Computed values

formula	space group	functional	magnetic moment [μB/atom]
Al4SiAs2Te	I-4	r²SCAN	0.0
MgRh5In4	C2/m	r²SCAN	0.0
ThZrO4	P2/c	r²SCAN	0.0
Fe2O2(TeO3)	P-1	r2SCAN+U	0.0
MnFe6Si	Cmmm	r²SCAN	1.2
V4Se3S	P-6m2	r²SCAN	0.0
AlZrTe3Cl	P-3m1	r2SCAN+D4	0.0
Cs20IrAs3S16F8	Cm	r²SCAN	0.0